r²SCAN gives Ir4AlB3 [Pmmm] a ħω_p of 4.97 eV, a r.m.s. Fermi speed of 7.48 ×10⁵ m/s, a ρ·λ of 15.5 ×10⁻¹⁶ Ω m², a plasma frequency along the direction where it is lowest of 4.08 eV, a Drude plasma energy (maximum over directions) of 5.67 eV and a figure of merit ρλ along the optimal transport axis of 11.6 ×10⁻¹⁶ Ω m².
r²SCAN gives La2NiB10 [Pbam] a ħω_p of 2.72 eV, a r.m.s. Fermi speed of 4.03 ×10⁵ m/s, a ρ·λ of 29.4 ×10⁻¹⁶ Ω m², a plasma frequency along the direction where it is lowest of 2.55 eV, a Drude plasma energy (maximum over directions) of 2.94 eV and a figure of merit ρλ along the optimal transport axis of 25.6 ×10⁻¹⁶ Ω m².
r²SCAN gives ScIr2SiB [I4mm] a ħω_p of 5.38 eV, a r.m.s. Fermi speed of 7.73 ×10⁵ m/s, a ρ·λ of 13.2 ×10⁻¹⁶ Ω m², a plasma frequency along the direction where it is lowest of 4.82 eV, a Drude plasma energy (maximum over directions) of 6.36 eV and a figure of merit ρλ along the optimal transport axis of 9.70 ×10⁻¹⁶ Ω m².
r²SCAN predicts that W2Ni3Si [Amm2] has a ħω_p of 2.51 eV, a r.m.s. Fermi speed of 2.09 ×10⁵ m/s, a ρ·λ of 17.7 ×10⁻¹⁶ Ω m², a plasma frequency along the direction where it is lowest of 2.09 eV, a Drude plasma energy (maximum over directions) of 2.84 eV and a figure of merit ρλ along the optimal transport axis of 13.5 ×10⁻¹⁶ Ω m².
r2SCAN+U predicts that paramontroseite VO2 [Pnma] has a ħω_p of 0.69 eV, a r.m.s. Fermi speed of 1.97 ×10⁵ m/s, a ρ·λ of 234 ×10⁻¹⁶ Ω m², a plasma frequency along the direction where it is lowest of 0.32 eV, a Drude plasma energy (maximum over directions) of 1.06 eV and a figure of merit ρλ along the optimal transport axis of 108 ×10⁻¹⁶ Ω m².
r²SCAN gives BiU2N2 [I4/mmm] a ħω_p of 1.77 eV, a r.m.s. Fermi speed of 2.07 ×10⁵ m/s, a ρ·λ of 36.1 ×10⁻¹⁶ Ω m², a plasma frequency along the direction where it is lowest of 1.20 eV, a Drude plasma energy (maximum over directions) of 2.00 eV and a figure of merit ρλ along the optimal transport axis of 29.8 ×10⁻¹⁶ Ω m².
r²SCAN predicts that La4NiGa [P21/m] has a ħω_p of 1.61 eV, a r.m.s. Fermi speed of 2.13 ×10⁵ m/s, a ρ·λ of 44.3 ×10⁻¹⁶ Ω m², a plasma frequency along the direction where it is lowest of 1.43 eV, a Drude plasma energy (maximum over directions) of 1.86 eV and a figure of merit ρλ along the optimal transport axis of 37.0 ×10⁻¹⁶ Ω m².
r²SCAN gives ScFeGa [Amm2] a ħω_p of 2.29 eV, a r.m.s. Fermi speed of 2.98 ×10⁵ m/s, a ρ·λ of 30.8 ×10⁻¹⁶ Ω m², a plasma frequency along the direction where it is lowest of 1.93 eV, a Drude plasma energy (maximum over directions) of 2.59 eV and a figure of merit ρλ along the optimal transport axis of 25.5 ×10⁻¹⁶ Ω m².
r²SCAN gives TiZn2Sn [P4/mmm] a ħω_p of 4.82 eV, a r.m.s. Fermi speed of 7.02 ×10⁵ m/s, a ρ·λ of 16.0 ×10⁻¹⁶ Ω m², a plasma frequency along the direction where it is lowest of 4.67 eV, a Drude plasma energy (maximum over directions) of 4.90 eV and a figure of merit ρλ along the optimal transport axis of 15.8 ×10⁻¹⁶ Ω m².
r²SCAN gives Ti6GaC4 [Cmcm] a ħω_p of 3.14 eV, a r.m.s. Fermi speed of 3.27 ×10⁵ m/s, a ρ·λ of 17.5 ×10⁻¹⁶ Ω m², a plasma frequency along the direction where it is lowest of 2.45 eV, a Drude plasma energy (maximum over directions) of 3.87 eV and a figure of merit ρλ along the optimal transport axis of 12.7 ×10⁻¹⁶ Ω m².
r²SCAN gives Cs2K(CO3)2 [C2/m] a ħω_p of 0.44 eV, a r.m.s. Fermi speed of 0.37 ×10⁵ m/s, a ρ·λ of 97.1 ×10⁻¹⁶ Ω m², a plasma frequency along the direction where it is lowest of 0.32 eV, a Drude plasma energy (maximum over directions) of 0.53 eV and a figure of merit ρλ along the optimal transport axis of 68.2 ×10⁻¹⁶ Ω m².
r²SCAN gives Au8ZnGe2 [C2/m] a ħω_p of 5.33 eV, a r.m.s. Fermi speed of 8.48 ×10⁵ m/s, a ρ·λ of 15.6 ×10⁻¹⁶ Ω m², a plasma frequency along the direction where it is lowest of 5.24 eV, a Drude plasma energy (maximum over directions) of 5.41 eV and a figure of merit ρλ along the optimal transport axis of 15.3 ×10⁻¹⁶ Ω m².